{"compound": "P in place of one Si atom 5.1 Å below the Si-terminated C49-TiSi2(021) surface", "system": "axes a < c < b", "method": "RPBE on rescaled rev-vdW-DF2 geometries", "remark": "the same calculation in rev-vdW-DF2 missed its lab check on pure metals; the real surface would probably be partly covered by its own adatoms", "ΔE for host + PH3(g) → host with P in place of one Si + 3/2 H2(g) + Si(s) [eV]": 0.09}
{"compound": "amorphous TiB2 with one Ti atom replaced by Ru", "system": "arithmetic mean over sites", "method": "PBEsol on r2SCAN geometries", "remark": "not checked against measurements; a learned potential made the glass", "E_sub with μ_Ru and μ_Ti set to the bulk elements [eV]": 1.18}
{"compound": "Br_Mo defect 2.4 Å beneath the Si-terminated (110) surface of Mo3Si", "method": "rev-vdW-DF2", "remark": "this method missed its lab check on pure metals; metastable, as a structure with a displaced host atom lies over 1 eV lower", "energy to replace one molybdenum atom with bromine, referred to gaseous HBr less half a molecule of H2 and to solid molybdenum [eV]": 4.58, "segregation energy E_seg with respect to the same type of site at a depth of 4.1 Å (negative if this site is favoured) [eV]": 0.09}
{"compound": "As in place of one Al atom 4.4 Å below the Al/Ir-terminated IrAl(110) surface", "method": "r2SCAN+rVV10 on rescaled rev-vdW-DF2 geometries", "remark": "the same calculation in rev-vdW-DF2 missed its lab check on pure metals", "ΔE for host + AsH3(g) → host with As in place of one Al + 3/2 H2(g) + Al(s) [eV]": 3.17}
{"compound": "amorphous W2N with one W atom replaced by Pd", "system": "arithmetic mean over sites", "method": "RPBE on r2SCAN geometries", "remark": "not checked against measurements; a learned potential made the glass", "E_sub with μ_Pd and μ_W set to the bulk elements [eV]": 0.00}
{"compound": "Ni_Nb defect 1.2 Å beneath the Si-terminated (10-12) surface of NbSi2", "method": "r2SCAN+rVV10 on rescaled rev-vdW-DF2 geometries", "remark": "the same calculation in rev-vdW-DF2 missed its lab check on pure metals", "ΔE_subst with ferromagnetic Ni(s) as source and Nb(s) as sink [eV]": 1.12, "segregation energy E_seg with respect to the same type of site at a depth of 4.1 Å (negative if this site is favoured) [eV]": -1.54}
{"compound": "Cl in place of one Si atom 0.6 Å below the Si-terminated hexagonal MoSi2(10-11) surface", "system": "Cl displaced from the lattice site after relaxation", "method": "r2SCAN+rVV10 on rescaled rev-vdW-DF2 geometries", "remark": "the same calculation in rev-vdW-DF2 missed its lab check on pure metals", "energy to replace one silicon atom with chlorine, referred to gaseous HCl less half a molecule of H2 and to solid silicon [eV]": -0.29, "segregation energy E_seg with respect to the same type of site at a depth of 4.5 Å (negative if this site is favoured) [eV]": -4.80}
{"compound": "substitutional Al at a site 0.7 Å below the Ru(10-10) surface", "method": "BEEF-vdW on rescaled rev-vdW-DF2 geometries", "remark": "the same calculation in rev-vdW-DF2 missed its lab check on pure metals", "energy to replace one ruthenium atom with aluminum using the elemental solids as reservoirs [eV]": -1.54, "segregation energy E_seg with respect to the same type of site at a depth of 4.6 Å (negative if this site is favoured) [eV]": -0.86}
{"compound": "Si in place of one Mo atom 1.4 Å below the Mo(100) surface", "method": "r2SCAN+rVV10 on rescaled rev-vdW-DF2 geometries", "remark": "the same calculation in rev-vdW-DF2 missed its lab check on pure metals", "energy to replace one molybdenum atom with silicon using the elemental solids as reservoirs [eV]": -0.23, "segregation energy E_seg with respect to the same type of site at a depth of 4.6 Å (negative if this site is favoured) [eV]": -0.12}
{"compound": "Al in place of one W atom 4.4 Å below the W(110) surface", "method": "BEEF-vdW on rescaled rev-vdW-DF2 geometries", "remark": "the same calculation in rev-vdW-DF2 missed its lab check on pure metals", "energy to replace one tungsten atom with aluminum using the elemental solids as reservoirs [eV]": 0.08}
{"compound": "one Cu-for-Al substitution 4.7 Å deep in θ-CuAl2(001) with Al termination", "method": "BEEF-vdW on rescaled rev-vdW-DF2 geometries", "remark": "the same calculation in rev-vdW-DF2 missed its lab check on pure metals", "energy to replace one aluminum atom with copper using the elemental solids as reservoirs [eV]": 0.25}
{"compound": "Al/Co-terminated CoAl(110) with one Al atom 4.1 Å below the surface replaced by B", "method": "rev-vdW-DF2", "remark": "this method missed its lab check on pure metals", "ΔE for host + BH3(g) → host with B in place of one Al + 3/2 H2(g) + Al(s) [eV]": 0.78}
{"compound": "substitutional Si at the Al site 5.5 Å below the Al-terminated γ-TiAl(110) surface", "system": "indexing convention: 4 atoms per unit cell", "method": "r2SCAN+rVV10 on rescaled rev-vdW-DF2 geometries", "remark": "the same calculation in rev-vdW-DF2 missed its lab check on pure metals; the slab may have a lower magnetic state", "energy to replace one aluminum atom with silicon using the elemental solids as reservoirs [eV]": -0.36}
{"compound": "O in place of one Ti atom 3.1 Å below the Si/Ti-terminated TiSi(210) surface", "system": "axes b < c < a, O relaxes off the site", "method": "RPBE on rescaled rev-vdW-DF2 geometries", "remark": "the same calculation in rev-vdW-DF2 missed its lab check on pure metals", "reaction energy for substituting O for Ti, consuming H2O(g) and releasing H2(g) and Ti(s) [eV]": 2.87, "segregation energy E_seg with respect to the same type of site at a depth of 5.1 Å (negative if this site is favoured) [eV]": -0.79}
{"compound": "S in place of one Ta atom 4.0 Å below the Al-terminated Al3Ta(110) surface", "system": "S relaxes off the site", "method": "BEEF-vdW on rescaled rev-vdW-DF2 geometries", "remark": "the same calculation in rev-vdW-DF2 missed its lab check on pure metals", "reaction energy for substituting S for Ta, consuming H2S(g) and releasing H2(g) and Ta(s) [eV]": 1.63}
{"compound": "Ni/Si-terminated NiSi(111) with one Ni atom 0.3 Å below the surface replaced by Ti", "system": "lattice parameters b < a < c, Ti moves off the lattice site on relaxation", "method": "rev-vdW-DF2", "remark": "this method missed its lab check on pure metals", "formation energy of substitutional Ti on the Ni site, referenced to solid Ti and ferromagnetic solid Ni [eV]": 0.34, "segregation energy E_seg with respect to the same type of site at a depth of 4.0 Å (negative if this site is favoured) [eV]": -0.79}
{"compound": "one Sn atom replacing one Si atom 4.4 Å under the Si-terminated (112) face of WSi2 in its tetragonal form", "method": "BEEF-vdW on rescaled rev-vdW-DF2 geometries", "remark": "the same calculation in rev-vdW-DF2 missed its lab check on pure metals", "energy to substitute tin for silicon, with solid α-tin and solid silicon as reservoirs [eV]": 2.22}
{"compound": "amorphous WN with one W atom replaced by In", "system": "arithmetic mean over sites", "method": "r2SCAN meta-GGA", "remark": "not checked against measurements; a learned potential made the glass", "E_sub with μ_In and μ_W set to the bulk elements [eV]": 2.07}
{"compound": "O substituting for one Si atom at a depth of 3.0 Å in Co/Si-terminated CoSi(100)", "system": "O displaced from the lattice site after relaxation", "method": "RPBE on rescaled rev-vdW-DF2 geometries", "remark": "the same calculation in rev-vdW-DF2 missed its lab check on pure metals; the clean slab may be magnetic", "reaction energy for substituting O for Si, consuming H2O(g) and releasing H2(g) and Si(s) [eV]": 3.81}
{"compound": "Ga substituting for one Pt atom in the first layer of the Pt(111) surface", "method": "RPBE on rescaled rev-vdW-DF2 geometries", "remark": "the same calculation in rev-vdW-DF2 missed its lab check on pure metals", "ΔE for host + GaH3(g) → host with Ga in place of one Pt + 3/2 H2(g) + Pt(s) [eV]": -2.88, "segregation energy E_seg with respect to the same type of site at a depth of 4.6 Å (negative if this site is favoured) [eV]": -0.01}
{"compound": "substitutional Ti at a site 1.9 Å below the Pd(100) surface", "method": "r2SCAN+rVV10 on rescaled rev-vdW-DF2 geometries", "remark": "the same calculation in rev-vdW-DF2 missed its lab check on pure metals", "energy to replace one palladium atom with titanium using the elemental solids as reservoirs [eV]": -3.68, "segregation energy E_seg with respect to the same type of site at a depth of 3.9 Å (negative if this site is favoured) [eV]": -0.18}
{"compound": "substitutional N at a site 2.5 Å below the Cu(110) surface", "system": "N displaced from the lattice site after relaxation", "method": "BEEF-vdW on rescaled rev-vdW-DF2 geometries", "remark": "the same calculation in rev-vdW-DF2 missed its lab check on pure metals; metastable, as a structure with a displaced host atom lies lower", "ΔE for host + NH3(g) → host with N in place of one Cu + 3/2 H2(g) + Cu(s) [eV]": 3.53, "segregation energy E_seg with respect to the same type of site at a depth of 3.7 Å (negative if this site is favoured) [eV]": -0.07}
{"compound": "substitutional Mo at a lattice site 0.7 Å below the stepped Ir(211) surface", "method": "RPBE on rescaled rev-vdW-DF2 geometries", "remark": "the same calculation in rev-vdW-DF2 missed its lab check on pure metals", "energy to replace one iridium atom with molybdenum using the elemental solids as reservoirs [eV]": -0.89, "segregation energy E_seg with respect to the same type of site at a depth of 4.6 Å (negative if this site is favoured) [eV]": 0.18}
{"compound": "P in place of one Co atom 4.0 Å below the ferromagnetic Co(0001) surface", "method": "RPBE on rescaled rev-vdW-DF2 geometries", "remark": "the same calculation in rev-vdW-DF2 missed its lab check on pure metals", "substitution energy of P for Co (P referenced to gas-phase PH3 minus 3/2 H2, Co to ferromagnetic bulk Co) [eV]": -0.29}